Simulation summary

crystal & system & method & remark & ΔE_B(O 1s, initial state) with respect to the pristine-film O average [eV] & initial-state oxygen 1s core-electron binding energy minus that of the same atom without the defect [eV] \\
\hline
InGaZnO4 in a low-density amorphous state at 5.53 g/cm³ & O atom (neighbours Ga at 1.85 Å (which has 4 O), Ga at 1.86 Å (4 O), In at 2.21 Å (5 O); 2.96 Å from the defect) at an O vacancy holding one H (charge +1; as H on metal; the missing O was bonded to 2 In and 1 Ga; nearest metals Ga at 2.0 Å, In at 2.1 Å, In at 2.7 Å, Ga at 3.0 Å and Zn at 3.3 Å) & r²SCAN & not checked against measurements; a learned potential made the glass; without the cell's charged background, about 0.2 eV higher per unit of positive charge; with the core hole its sign may differ & 0.20 & 0.46 \\